Calculated properties

We ran r²SCAN on BaRu2SiP [I4mm] and found that its ΔE_f is -0.88 eV/atom. When MnRu4Pb3 [I4/mmm] is calculated with vdW-DF-C09 (remark: doubtful: it includes the strain energy of another functional's geometry), the ΔE_f is 0.51 eV/atom. We ran PET-OMat-S (machine-learned potential) on Sc3IrGaAl2SnGe [Ima2] and found that its ΔE_f is -0.76 eV/atom. We ran MACE-MPA-0 (machine-learned potential) on Ti3NbO8 [Cmmm, #65] and found that its ΔE_f is -2.83 eV/atom. When BaAl2TiO6 [R3, #146] (ordered R3 structure with 33% unlike-atom pairs) is calculated with MACE-MPA-0 (machine-learned potential), the ΔE_f is -3.08 eV/atom. We ran HSE06 on TiIr2 [Pnma, #62] and found that its ΔE_f is -0.88 eV/atom. When AlB2N2P [P3m1] is calculated with r²SCAN, the ΔE_f is -0.73 eV/atom. When Ti5Mo3C2N2 [C2] is calculated with optPBE-vdW, the ΔE_f is -0.78 eV/atom. When BaSrGa2F10 [C2] is calculated with r²SCAN, the ΔE_f is -3.47 eV/atom. We ran PBEsol on Fe5Cu2Ni [R-3m] and found that its ΔE_f is 0.19 eV/atom. When AsS [F-43m] is calculated with r²SCAN+D3(BJ), the ΔE_f is 0.57 eV/atom. Experiment gives AsS (realgar (β)) a formation enthalpy of -33.6 kJ/mol (298 K). We ran r²SCAN on CoNi2Si3 [P4/mmm, #123] and found that its ΔE_f is -0.27 eV/atom. We ran PBEsol on Cu6SnGe [P4/mmm] and found that its ΔE_f is 0.01 eV/atom. When ordered MgS0.2Se0.8 [Immm, #71] is calculated with PBEsol, the ΔE_f is -1.30 eV/atom. We ran mBEEF on BaSr2Sc4O9 [R-3m] and found that its ΔE_f is -3.51 eV/atom. When BaSrHf2O6 [I-42m] is calculated with PBEsol (remark: doubtful), the ΔE_f is -3.40 eV/atom.